DFT results

hydroxylated anatase TiO2(001), with 4.7 terminal OH per nm², Ti atom (in C3H8O2Ti; bonded to 2 O, and to 2 O of the surface) of the adsorbed product of the step (O)2Ti(OiPr)2* + H2O → (O)2Ti(OH)(OiPr)* + iPrOH (earlier: Ti(OiPr)4 binds at O-H and loses OiPr as iPrOH, then the grafted group loses OiPr as iPrOH to another O-H), coverage 0.78 per nm² by PBEsol ΔSCF on r2SCAN+rVV10 geometries (remark: its lab check passed, but had no case like this; the real surface's full reconstruction is left out; the product may have lower forms; less sure for a transition metal in a compound) -> core-level Ti 2p3/2 binding-energy shift (relative to the substrate's own line) -0.62 eV
Ni(dmap)2 adsorbed on Ni/Si-terminated NiSi(111) precovered with 2.6 H per nm², 1.54 nm² cell, dmap: 1-dimethylamino-2-propoxide by optB88-vdW//rev-vdW-DF2 (remark: the same calculation in rev-vdW-DF2 missed its lab check on clean surfaces; an adsorbed state may be short-lived) -> change in adsorption energy from the clean surface (positive if weaker) 0.73 eV